First-principles data

At the transition-state theory on rev-vdW-DF2//r2SCAN+rVV10 level, the etch step (*Si)(*SiH)SiF2 + H2O(g) → (*Si)SiF2(OH) + *SiH2 (H2O breaking the Si-Si chain bond; once the site has reacted with 1 HF) on Si(110) with one H bonded to every outermost Si atom (1.25 nm² slab cell) (remark: r2SCAN+rVV10 missed its lab check on barriers) shows a log10(rate/s⁻¹) per free site, from the gas at 1 Torr and 25 °C of -14.5, a log10(rate/s⁻¹) per free site, from the gas at 1 Torr and 250 °C of -7.5, a log10(rate/s⁻¹) per free site, from the gas at 1 Torr and 600 °C of -3.6 and a base-10 logarithm of the forward rate constant in s⁻¹ at 25 °C, with the adsorbed state as the initial state of -7.8.